DFT-HSE06 run on KNa5AlAs3 (C2/m) finished: theoretical VBM–CBM gap = 1.3 eV